With vdW-DF-cx, we obtain for Nb$_2$Pd [P4/nmm] a density of states within about 0.2 eV of the Fermi level of 0.829 states/eV per atom.
With LDA (VWN), we obtain for NbNi$_2$ [Immm] (biaxially strained by +2.4% in the (001) plane) a density of states within about 0.2 eV of the Fermi level of 0.744 states/eV per atom and a mean Fermi velocity of 3.526 10⁵ m/s.
Calculations on Al$_4$BiSb$_3$ [I4mm] with vdW-DF-cx yield a density of states within about 0.2 eV of the Fermi level of 0.197 states/eV per atom.
With r2SCAN+rVV10, we obtain for FeCr$_2$SnO$_6$ [R3] a density of states within about 0.2 eV of the Fermi level of 0.491 states/eV per atom, a spin polarisation near the Fermi level of 99.98 % and a largest spin moment on one atom of 3.552 μB.
With LDA (VWN), we obtain for IrRh$_7$ [Fm-3m] a density of states within about 0.2 eV of the Fermi level of 1.313 states/eV per atom.
With WC, we obtain for NbFeCoSi [F-43m] a density of states within about 0.2 eV of the Fermi level of 0.324 states/eV per atom, a mean Fermi velocity of 2.568 10⁵ m/s, a spin polarisation near the Fermi level of 88.07 % and a largest spin moment on one atom of 1.102 μB.
Calculations on SbBPAs [Pmm2] with DFT-PBEsol yield a density of states within about 0.2 eV of the Fermi level of 0.219 states/eV per atom, a mean Fermi velocity of 7.514 10⁵ m/s, a Drude plasma energy (mean over directions) of 4.413 eV and a resistivity times mean free path, ρλ (mean over directions) of 24.07 10⁻¹⁶ Ω m².
Calculations on V$_2$Fe [P-3m1] with DFT-r2SCAN yield a density of states within about 0.2 eV of the Fermi level of 0.448 states/eV per atom.
With HISS+SOC, we obtain for Hf$_2$InAl [I-4m2] a density of states within about 0.2 eV of the Fermi level of 0.283 states/eV per atom and a mean Fermi velocity of 4.450 10⁵ m/s.
With HSEsol, we obtain for HfZrGe [P4/nmm] a density of states within about 0.2 eV of the Fermi level of 0.531 states/eV per atom.
With DFT-r2SCAN, we obtain for LaAlGe [P6/mmm] (in the unit cell of LaGaGe) a density of states within about 0.2 eV of the Fermi level of 0.284 states/eV per atom, a Drude plasma energy (mean over directions) of 3.084 eV, a Drude plasma energy (in the basal plane) of 3.229 eV, a Drude plasma energy (along c) of 2.773 eV, a resistivity times mean free path, ρλ (mean over directions) of 30.63 10⁻¹⁶ Ω m² and a resistivity times mean free path, ρλ (in the basal plane) of 29.75 10⁻¹⁶ Ω m².
With DFT-PBEsol, we obtain for Li$_7$Sb [P-6m2] a density of states within about 0.2 eV of the Fermi level of 0.306 states/eV per atom.
Calculations on PtTe [R-3m] with rVV10 yield a density of states within about 0.2 eV of the Fermi level of 0.514 states/eV per atom and a mean Fermi velocity of 7.334 10⁵ m/s.
With rSCAN, we obtain for Ir$_3$Co [Pm-3m] (remark: doubtful: a missing or small moment may come from starting with too little spin, or none) a density of states within about 0.2 eV of the Fermi level of 1.377 states/eV per atom and a mean Fermi velocity of 3.934 10⁵ m/s.
Calculations on Ta$_2$W$_4$Mo [R-3m] (+1.6% [0001] uniaxial strain) with rVV10 yield a density of states within about 0.2 eV of the Fermi level of 0.381 states/eV per atom, an energy relative to the unstrained cell of 3.202 meV/atom and a uniaxial stress, positive in tension of 3.699 GPa.
With DFT-HSE06, we obtain for Zr$_3$ZnC [Pm-3m] a density of states within about 0.2 eV of the Fermi level of 0.390 states/eV per atom, a shear modulus (Hill average) of 103.9 GPa, a Young's modulus (Hill average) of 250.4 GPa, an elastic constant C11 of 319.0 GPa, an elastic constant C12 of 52.63 GPa and an elastic constant C44 of 87.94 GPa.
Calculations on Ta2Rh2In [I4/mmm] with DFT-r2SCAN yield a density of states within about 0.2 eV of the Fermi level of 0.675 states/eV per atom, a Drude plasma energy (mean over directions) of 3.656 eV, a Drude plasma energy (in the basal plane) of 3.498 eV, a Drude plasma energy (along c) of 3.954 eV, a resistivity times mean free path, ρλ (mean over directions) of 13.88 10⁻¹⁶ Ω m² and a resistivity times mean free path, ρλ (in the basal plane) of 15.37 10⁻¹⁶ Ω m².
Calculations on Ga$_2$Se$_2$Te [R-3m] (+1% equibiaxial strain in (0001), other strain components zero) with DFT-HSE06 yield a density of states within about 0.2 eV of the Fermi level of 0.208 states/eV per atom.
With LDA (VWN), we obtain for PtCd$_3$ [Pmmm] a density of states within about 0.2 eV of the Fermi level of 0.312 states/eV per atom and a mean Fermi velocity of 10.03 10⁵ m/s.
With DFT-HSE06, we obtain for Ag$_3$Zn$_5$ [Cmmm] a density of states within about 0.2 eV of the Fermi level of 0.183 states/eV per atom.
With DFT-PBEsol, we obtain for MoSi2-type Cr$_2$Al ([100] axis strained by +2%, remaining dimensions unchanged) a density of states within about 0.2 eV of the Fermi level of 0.866 states/eV per atom, a mean Fermi velocity of 2.676 10⁵ m/s, an energy relative to the unstrained cell of 5.345 meV/atom and a uniaxial stress, positive in tension of 6.820 GPa.
Calculations on TiTa4 [R-3m] (-2.4% biaxial strain in the (0001) plane) with DFT-r2SCAN yield a density of states within about 0.2 eV of the Fermi level of 1.485 states/eV per atom, an energy relative to the unstrained cell of 19.17 meV/atom and a mean in-plane stress, positive in tension of -7.248 GPa.
Calculations on ZrRhNiCu [Pmmm] with WC yield a density of states within about 0.2 eV of the Fermi level of 0.316 states/eV per atom and a mean Fermi velocity of 2.904 10⁵ m/s.
With PBEsol+SOC, we obtain for WRh [P4/mmm] a density of states within about 0.2 eV of the Fermi level of 0.502 states/eV per atom.
With DFT-r2SCAN, we obtain for SrCaMg$_4$In$_2$Sn$_2$ [Amm2] a density of states within about 0.2 eV of the Fermi level of 0.247 states/eV per atom.
Calculations on TiSe [P6$_3$/mmc] with PBEsol+D3(BJ) yield a density of states within about 0.2 eV of the Fermi level of 0.498 states/eV per atom and a mean Fermi velocity of 2.571 10⁵ m/s.
With DFT-HSE06, we obtain for FePtPdNi$_5$ [P4/mmm] a density of states within about 0.2 eV of the Fermi level of 0.358 states/eV per atom, a spin polarisation near the Fermi level of -36.26 % and a largest spin moment on one atom of 3.525 μB.
With DFT (LDA), we obtain for MoPt$_2$ [Immm] (biaxially strained by +1.6% in the (100) plane) a density of states within about 0.2 eV of the Fermi level of 0.620 states/eV per atom, a mean Fermi velocity of 5.278 10⁵ m/s, an energy relative to the unstrained cell of 13.81 meV/atom and a mean in-plane stress, positive in tension of 9.382 GPa.
With r2SCAN+SOC, we obtain for ReRh$_2$ [Cmcm] (biaxially strained by -1% in the (010) plane) a density of states within about 0.2 eV of the Fermi level of 0.602 states/eV per atom, an energy relative to the unstrained cell of 5.869 meV/atom and a mean in-plane stress, positive in tension of -6.973 GPa.
Calculations on NiPdZn2As2 [P-4m2] (-1.5% uniaxial strain along [100]) with DFT-PBEsol yield a density of states within about 0.2 eV of the Fermi level of 0.344 states/eV per atom, an energy relative to the unstrained cell of 0.335 meV/atom and a uniaxial stress, positive in tension of -0.785 GPa.
Calculations on SnGe$_2$Pb$_2$ [Imm2] with r2SCAN+SOC yield a density of states within about 0.2 eV of the Fermi level of 0.149 states/eV per atom.
With DFT-HSE06, we obtain for ZrTiTa2Mo6 [Amm2] (-0.5% biaxial strain in the (001) plane) a density of states within about 0.2 eV of the Fermi level of 0.681 states/eV per atom.